Within HSE12, ZrTi₄Ir (010) (space group C2/m) (film thickness 4.5 Å) is found to have a density of states N(E) averaged over approximately E_F ± 0.2 eV of 0.552 states/eV per atom.

Be substituting for Cu in Cu (space group Fm-3m) (3.7% Be) was studied in SOGGA (remark: doubtful), where its density of states N(E) averaged over approximately E_F ± 0.4 eV equals 0.274 states/eV per atom.

Within WC, a neutral Hf vacancy in HfZrAg (space group P4/nmm) (24-atom cell) is found to have a density of states N(E) averaged over approximately E_F ± 0.4 eV of 0.912 states/eV per atom.

The neutral As_{Ga} defect (next to 4 P) in Ga₆P₄SbAs (space group C222) (48 atoms/cell) was studied in HSE, where its average outward displacement of the defect's nearest neighbors equals 0.137 angstrom and its maximum host-atom displacement equals 0.154 angstrom.

Within r²SCAN, Ag₃AuS₂ (010) (space group Ibam) (film thickness 19.0 Å) is found to have an IP of 4.96 eV.

Within GGA-PBEsol, Zn substituting for Ni in ScNi2Al (space group Fm-3m) (1 in 16) is found to have a substitutional energy of 0.58 eV.

Within mBJ, Ca₄Sb₂S (space group I-42d) is found to have a calculated largest spacing between adjacent energy levels near the Fermi level of 1.598 eV and a calculated occupied-unoccupied gap of 1.598 eV.

In₂Al₅GaP₆Sb₂ (space group Pm) was studied in PET-OMAD-S (machine-learned potential), where its E_f equals -0.31 eV per atom.

SrLaSi₃ (001) (space group Cmcm) (film thickness 14.1 Å) was studied in HSE (remark: doubtful: it includes the strain energy of another functional's geometry), where its specific surface energy equals 0.62 J/m².

Within EAM (force field), AuCu4 (space group I4/m) is found to have a K_0 of 200 GPa.

Cu₂BSe₃ (100) (space group Cmc2₁) (film thickness 16.4 Å) was studied in r²SCAN, where its work function equals 5.45 eV.

ordered Sn₀.₅Si₀.₅ (space group Cm) was studied in GGA-PBEsol, where its atomic volume equals 26.6 Å3/atom.

Within PBEsol+DMFT, the Se_{S} defect (next to 3 Cr and 1 Ni) in Cr₄NiGaS₈ (space group I-4m2) (site fraction 1/16) is found to have a long-time d-shell moment in the paramagnet (maximum over sites) of 3.007 μB and a largest instantaneous d-shell magnetic moment of 3.253 μB.

Within r²SCAN, La₂ScZn (110) (space group P4mm) (film thickness 10.0 Å) is found to have an average nearest-neighbor distance of 3.016 angstrom, a height difference between the highest and lowest nuclei in the film of 7.916 angstrom and a minimum nearest-neighbour distance of 2.737 angstrom.

Within TPSS, IrNi₂Pd₃ (space group Amm2) is found to have a total magnetic moment per atom of 0.53 μB per atom.

Pb substituting for Ta in TaNbRu4Co2 (space group Pmm2) (1 in 4) was studied in HSE, where its density of states N(E) averaged over approximately E_F ± 0.4 eV equals 0.720 states/eV per atom.